* As vacancy near the interface of Al₂O₃ on As-terminated In₀.₅Ga₀.₅As(001), depth 6.8 Å into In₀.₅Ga₀.₅As from interface 1 (top As-terminated In₀.₅Ga₀.₅As(001)/Al₂O₃ interface), bonded to 2 Ga and 2 In: DFT-r2SCAN (remark: one site in one model; shallow levels aren't counted) stable charge state for EF from EV to EC in In₀.₅Ga₀.₅As 1 e